{"formula": "vacant O site near the boundary between non-crystalline La2O3 and non-crystalline HfO2", "case": "interface 1, depth 1.3 Å into a-HfO2, CN(Hf) = 3, CN(La) = 1", "xc": "HSE06", "remark": "one site in one model; the defect moves or rebonds away from this site", "net spin moment (charge state +2) [μB]": 0.00, "shortest distance across the vacancy, Hf-La (charge state +2) [Å]": 3.32}
{"formula": "the transition state of the gas-phase ligand exchange NbI5 + TiCl4 → NbClI4 + TiCl3I", "case": "singlet path, step 2 of 2", "xc": "ωB97X-D3(BJ)", "Ti-I distance (bond that the reaction forms) [Å]": 2.71, "Ti-I Mayer bond order (bond that the reaction forms)": 0.78}
{"formula": "gas-phase abstraction Rh(EtCp)(CO)2 + O → Rh(cyclo[C(CHCH3)CHCHCHCH])(CO)2 + OH", "xc": "ωB97X-D3(BJ)", "C-H distance (reacting bond in the first reactant) [Å]": 1.10, "C-H Mayer bond order (reacting bond in the first reactant)": 0.94, "Hirshfeld charge on the Rh in the first reactant [e]": 0.21, "Hirshfeld charge on the C at the reaction site in the first reactant [e]": -0.07}
{"formula": "ordered In0.25Al0.75P", "sg": "P-43m", "case": "Cd_In, chemically ordered alloy", "xc": "r2SCAN", "unpaired electrons (charge 0)": 1, "unpaired electrons (charge -1)": 0.0, "local moment on the Cd atom (charge 0, in its PAW sphere) [μB]": 0.04}
{"formula": "one Na atom on free-standing monolayer 1H-MoS2 with one S vacancy in the upper face, at 6% biaxial tension", "xc": "HSE06+rVV10 on r²SCAN+rVV10 geometries", "remark": "not checked against measurements", "barrier to pass through the sheet from where it lands (from above) [eV]": 2.54, "barrier to pass through the sheet from where it lands (from below) [eV]": 2.72}
{"formula": "SiO2 (amorphous, 1.4 free OH/nm²)", "case": "one impact of a neutral 25 eV Ar atom, incident along the normal, aimed at a point 0.1 Å from the highest Si atom, on a line that passes 1.28 Å from O at the top and 1.96 Å from H 0.1 Å above the top, slab at 0 K, depths below the host's highest atom, negative above it", "xc": "r²SCAN molecular dynamics", "remark": "the total energy wasn't well conserved; one trajectory, not a mean; a learned potential made the glass", "kinetic energy of the slab (at 502 fs) [eV]": 4.98}
{"formula": "diamond-cubic germanium", "case": "(As_Ge–C_Ge) defect complex, total magnetic moment 0 μB for q = +1 and 1 μB for q = 0", "xc": "r2SCAN", "remark": "a lower electronic state was found; the pair isn't bound at some charges; from an extrapolated curve; such barriers missed their lab check, and real ones can be far lower", "classical capture barrier from the configuration-coordinate curves (electron capture at charge +1) [eV]": 0.00, "Marcus capture barrier (electron capture at charge +1) [eV]": 0.01, "Marcus capture barrier (hole capture at charge 0) [eV]": 0.04}
{"formula": "titanium diboride (TiB2)", "sg": "P6/mmm", "case": "Cd hopping between interstitial positions", "xc": "PBEsol on r²SCAN geometries", "remark": "not checked against measurements; may not be converged with the cell's size", "solution energy at the highest saddle (against bulk Cd) [eV]": 15.52}
{"formula": "SiH2Cl2* → SiH2Cl* + Cl* step on a NiSi(111) slab with Ni/Si termination and 1.9 Me-amd per nm² already adsorbed", "case": "1.54 nm² cell, Me-amd: N,N'-dimethylacetamidinate", "xc": "optB88-vdW//rev-vdW-DF2", "remark": "the same calculation in rev-vdW-DF2 missed its lab check on clean surfaces' barriers; the search may have missed a lower arrangement of the layer; getting through the layer probably has a higher barrier; an earlier saddle may be higher; the top lies below the separated reactants or products", "energy of the transition state relative to the gas-phase reactant [eV]": -0.74}
{"formula": "ordered AlSb0.75As0.25", "sg": "P-43m", "case": "W_Al, chemically ordered alloy", "xc": "r²SCAN+rVV10 with HSE06 band edges", "remark": "such peaks were too low in GaN", "emission peak if radiative (hole capture at charge 0) [eV]": 0.60}
{"formula": "non-crystalline In-Zn oxide of metal composition In:Zn = 2:1", "case": "O atom (bonded to 3 In and 1 Zn; 2.77 Å from the defect) at interstitial H (charge -1; as H on metal; nearest metals In at 1.8 Å, In at 2.0 Å, Zn at 2.9 Å, Zn at 3.1 Å and In at 3.4 Å)", "xc": "LAK on r²SCAN geometries", "remark": "such values missed their lab check; a learned potential made the glass; usually not the lowest form at this charge", "quadrupole coupling C_Q of ¹⁷O [MHz]": 1.42}
{"formula": "a single Al adatom on Pt(111) under 3% of biaxial compression", "xc": "transition-state theory on r²SCAN+rVV10", "remark": "not checked against measurements; probably depends on the cell's size; the prefactor is assumed, and may be tenfold off", "rate per path of hopping in the easiest direction (25 °C) [s⁻¹]": 3.7e+08, "rate per path of hopping in the easiest direction (100 °C) [s⁻¹]": 3.3e+09, "rate per path of hopping in the easiest direction (250 °C) [s⁻¹]": 4.3e+10, "rate per path of hopping in the easiest direction (400 °C) [s⁻¹]": 1.9e+11}
{"formula": "F-43m GaSb host with cadmium incorporated at 1.56% of the gallium lattice positions (2.7×10²⁰ cm⁻³)", "case": "ordered neutral dopants, r2SCAN+rVV10 lattice parameters of the pristine host, spin-orbit coupling neglected", "xc": "TASK on r²SCAN geometries", "remark": "not checked against measurements", "band velocity relative to the undoped band's (corrected for the array's band folding, at the Fermi surface)": 0.97, "spectral weight kept by the unfolded band (at the Fermi surface) [%]": 92, "share of the band on Cd (at the Fermi surface) [%]": 1.5, "share of the band on the replaced atom before doping (at the Fermi surface) [%]": 0.3}
{"formula": "non-crystalline Ga-Zn oxide of metal composition Ga:Zn = 5:1", "case": "Zn atom (bonded to 4 O; 3.02 Å from the defect) at interstitial H (charge -1; as a hydroxyl; nearest metals Ga at 2.4 Å, Ga at 2.6 Å, Ga at 2.7 Å, Zn at 3.0 Å and Ga at 3.2 Å)", "xc": "r2SCAN", "remark": "not checked against measurements; a learned potential made the glass; metals trap two of the electrons; without the cell's charged background, about 0.2 eV higher per unit of positive charge; with the core hole its sign may differ", "initial-state Zn 1s binding-energy shift (relative to its element's mean in the defect-free film) [eV]": -0.28, "initial-state Zn 1s binding-energy shift (relative to the same atom without the defect) [eV]": 0.22}
{"formula": "gaseous Ge(allyl)Cl3", "case": "name: (allyl)trichlorogermane", "xc": "binary-encounter-Bethe (BEB) theory on G0W0 levels//ωB97X-D3(BJ)", "remark": "not checked against measurements", "electron energy at the peak of the ionization cross section [eV]": 69}
{"formula": "SiH2I2(ad) → SiH2I(ad) + I(ad) on Co/Si-terminated CoSi(100) precovered with 8.5 × 10¹⁴ Cl atoms/cm²", "case": "A = 1.17 nm²", "xc": "RPBE//rev-vdW-DF2", "remark": "the surface itself rearranges; it may split as it lands; the saddle has no imaginary mode on a rigid slab; the layer rearranges into a higher form than its reference, and a lower one may exist; the barrier may be too low, as DFT didn't follow the whole path; the reactant is unbound in this method, so this means little", "activation barrier from the adsorbed reactant [eV]": 3.81}
{"formula": "monoclinic HfO2", "sg": "P21/c", "case": "Y on Hf's site next to interstitial Cu, charge -2, atom: Y with 7 O at 2.15 to 2.36 Å, part of the defect", "xc": "HSE06 ΔSCF on r²SCAN geometries", "remark": "such values missed their lab check, which had only other elements", "core-level Y 3d binding-energy shift (relative to Y on Hf's site at charge -1) [eV]": -0.09}
{"formula": "tungsten (W)", "sg": "Im-3m", "case": "N adatom on the (110) surface, unreconstructed vicinal (5 4 -1) surface, steps along [1-11], terrace width 11.6 Å, one N per 8.2 Å of step length, N at a step site, bound to 2 step-edge and 1 terrace W atoms", "xc": "r²SCAN+rVV10 on rescaled PBEsol geometries", "remark": "not checked against measurements", "energy relative to its best terrace site [eV]": 0.09}
{"formula": "cubic Y2O3", "sg": "Ia-3", "case": "Ni on Y's site, on the Y site with 6 O neighbours at a mean 2.28 Å, net spin 1 μB at charge -2 and 0 μB at charge -3, in a metastable form at charge -3", "xc": "HSE06", "remark": "it has rearranged away from the named sites; a lower electronic state was found; one charge would lose its carrier to a band; one vibration describes it poorly; such values missed their lab check", "Huang Rhys factor (charge -2, from the geometry of charge -3)": 47, "effective phonon energy (charge -2, along the -2/-3 configuration coordinate) [meV]": 26, "Huang Rhys factor (charge -3, from the geometry of charge -2)": 63, "effective phonon energy (charge -3, along the -2/-3 configuration coordinate) [meV]": 23}
{"formula": "dizirconium silicide (Zr2Si)", "sg": "I4/mcm", "case": "(O_i–V_Zr) defect complex", "xc": "r2SCAN", "relaxation volume (192-site supercell) [Å³]": 1.7, "distance from the defect atom to the nearest Zr atom [Å]": 2.03, "distance from the O defect atom to the center of the vacant site [Å]": 1.79}
{"formula": "aqueous-phase oxidation of SiH3-GeH3 (a model cluster for SiGe) with H2SO5 at the Si-Ge bond", "case": "one-step oxidation mechanism, with 3 additional explicit waters, etchant as a preformed complex at 1 M", "xc": "PBE0-D3(BJ)/SMD//B3LYP-D4", "remark": "this method missed its lab check; the change with temperature is unreliable; ωB97M-V's barriers for Ge and SiGe are far above those from measured etch rates", "log10 of the Eyring rate per bond in s⁻¹ (80 °C, 1 mol/L of preassociated etchant)": -5.9, "log10 of the Eyring rate per bond in s⁻¹ (130 °C, 1 mol/L of preassociated etchant)": -4.6}
{"formula": "interstitial O in amorphous InGaZnO4 of low density (5.53 g/cm³)", "case": "mean over sites", "xc": "DD-PBE0", "remark": "a learned potential made the glass; not checked against measurements; it may sooner change its charge at some sites; a lower hop is often missed", "lowest single-hop barrier (charge -2, the spare oxide ion moves on) [eV]": 1.01}
{"formula": "Zn-decorated bcc Mo Σ11(332)[1-10] symmetric tilt GB", "case": "on Mo sites, solute coverage 1.07 atoms/nm²", "xc": "LAK + Landauer transport", "remark": "the same calculation in r2SCAN missed its lab check on pure metals' clean boundaries; may not be converged", "specific resistance added to the clean boundary's [fΩ m²]": -0.090, "specific resistance [fΩ m²]": 0.867, "mean electron reflection probability [%]": 50.1, "Landauer conductance per area [×10¹⁵ S/m²]": 0.5777}
{"formula": "isolated W adatom on strained Al(111) (in-plane ε_xx = ε_yy = −3%)", "xc": "r²SCAN+rVV10", "remark": "not checked against measurements; a lower site may have been missed; the adatom is metastable, as it's lower once it enters or rearranges the surface", "hopping diffusion barrier in the easiest direction [eV]": 0.547}